First-principles data

Cu6Zn5Ge (P2/m) / GGA-PBEsol / density of states within about 0.4 eV of the Fermi energy 0.244 states/eV per atom
Ti2Rh (I4/mmm), In substituting for Rh, 11.1% In / HSEsol / density of states within about 0.4 eV of the Fermi energy 0.393 states/eV per atom
BaPt4Al6 (P-6m2) / SOGGA / density of states within about 0.4 eV of the Fermi energy 0.368 states/eV per atom
AuPt5Mg6 (No. 10), neutral nitrogen at an interstitial site, 24-site supercell / r2SCAN+rVV10 / density of states within about 0.4 eV of the Fermi energy 0.225 states/eV per atom